Computed values

PET-OMAD-S (machine-learned potential) gives a sheet of Pt3S3TeSe2 (remark: doubtful: the cell and its end members may not have kept one structure) an enthalpy of mixing from the two-dimensional end members PtSSe and PtSTe of the same structure type of 0.885 meV per atom.

PET-OMat-S (machine-learned potential) predicts that a sheet of Pt4S4Te3Se (remark: doubtful: the cell and its end members may not have kept one structure) has an enthalpy of mixing from the two-dimensional end members PtSSe and PtSTe of the same structure type of 0.981 meV per atom.